Task: estimate the HSE06 hybrid DFT result for a regular Si-Si bond near the interface of SiO2 on Si(001) (model 3) (1.5 Å into the Si from interface 1, at a site bonded to 1 O + 3 Si) (remark: one site in one model).
Answer: shortest distance across the site, Si-Si (charge state 0) 2.31 Å